Simulation summary

Ba2TiMnO6 [P4/mmm] by PBE (remark: not the ground state; doubtful: it includes the strain energy of another functional's geometry) => formation energy from the elements -2.57 eV per atom
AlB2-type zirconium boride by PBEsol (remark: without LO-TO splitting) => highest-frequency Γ mode without LO–TO splitting 787 cm^-1
ordered Hf₀.₅Ti₀.₅O₂ [P2/c, monoclinic], (001) biaxial strain, ε = +1.6% by rSCAN => computed smallest valence-to-conduction band gap at the same k-point 3.442 eV
L12 Cu₃Ag [Pm3̄m, cubic], (001) biaxial strain, ε = +2% by rVV10 (remark: doubtful) => near-Fermi-level density of states (DOS, window half-width ≈ 0.2 eV) 0.275 states/eV per atom
RbOs₂Se₆ [Fd3̄m, cubic] by MACE-MPA-0 (machine-learned potential) (remark: without LO-TO splitting) => highest-frequency Γ mode without LO–TO splitting 215 cm^-1
W3TaFe8 [P3m1] by EAM (force field) => Hill-averaged shear modulus G_H 98.35 GPa, isotropic Young's modulus in the Voigt–Reuss–Hill (VRH) scheme 260.4 GPa, stiffness matrix element C11 390.0 GPa, stiffness matrix element C12 176.8 GPa, stiffness matrix element C13 174.5 GPa, stiffness matrix element C33 384.2 GPa
Ca₆BiSbN₂ [Fm3̄m, cubic] by r2SCAN => conduction-band effective mass 0.20 m0
PbCdSe₂ [P3m1, trigonal] by PBE => formation energy from the elements -0.49 eV per atom